First-principles data

A Si dangling bond (backed by two Si and one Ge, a centre of the Pb family) with added CH3 near the interface of SiO2/Si0.75Ge0.25(001) strained to Si (at a depth of 0.9 Å in the Si0.75Ge0.25 from interface 1) was studied in hybrid DFT (HSE06) (remark: one site in one model; the site was built around H, so may be tight; a lower structure may be missing; its depth differs with its charge; not checked against measurements), where its CH3 binding energy (positive = bound) vs. the free radical, charge state 0 before and after equals 2.93 eV, its CH3 removal energy to a free CH3 radical with E_F at the Si0.75Ge0.25 valence-band maximum equals 2.93 eV, its binding energy (positive if bound) relative to a free CH3 radical, Fermi level at mid-gap of Si0.75Ge0.25 equals 2.93 eV and its binding energy of CH3 (positive for bound) referenced to the free CH3 radical, E_F at the conduction-band minimum of Si0.75Ge0.25 equals 2.58 eV.